Computed values

crystal & space group & system & method & remark & net magnetic moment μ [μ_B/atom] & experiment \\
\hline
Mn3Rh & Pm-3m & (111) surface, 10.3 Å film & HSE06 & - & 1.71 & - \\
Co3PdNi2 intermetallic & P4/mmm & (101) facet, 7.3 Å thick film & r2SCAN & - & 1.26 & - \\
FeRh4Si2 (iron rhodium silicide) & R-3m & (0001) facet, 19.9 Å thick film & PBEsol & - & 0.61 & - \\
Sc5Cu4Al intermetallic & - & (101) surface slab, approximately 13 Å thick, {510} in cubic notation, with silver replacing the outermost copper & HSE06 & - & 0.05 & - \\
ScMnGe (scandium manganese germanide) & I4/mmm & - & mBEEF & - & 0.74 & - \\
K2MnH6 & Fm-3m & (110) surface, 8.6 Å film & r2SCAN & - & 0.33 & - \\
BaFeTeO6 & P312 & - & HSE06 & doubtful: the run may have ended in a false, metastable or unconverged electronic or spin state & 0.22 & - \\
CoPt4Ni & P4/mmm & - & PBEsol & - & 0.68 & - \\
MnFe4 intermetallic & I4/mmm & - & LDA & - & 1.78 & - \\
FeCo2Ni intermetallic & R3m & (11-20) facet, 6.2 Å thick film & PBEsol & - & 1.70 & - \\
SmNi2B2C (100) & I4/mmm & 7.2 Å thick film & PBEsol & - & 0.95 & - \\
GdCo2B2 (gadolinium cobalt boride) & I4/mmm & - & PBEsol & - & 1.40 & saturation moment per atom 1.28 μB \\
GdVO4 & - & (100) film, about 7 Å thick & HISS & - & 1.17 & - \\
Mn2TiS4 (manganese titanium sulfide) & Cm & (010) facet, 4.8 Å thick film & PBEsol & - & 0.56 & - \\
MnPt2Al4 & R-3m & (0001) surface, 13.5 Å film & BEEF-vdW & - & 0.31 & - \\
TiW2Mn & F-43m & (110) surface, 6.5 Å film & PBEsol+SOC & - & 0.29 & - \\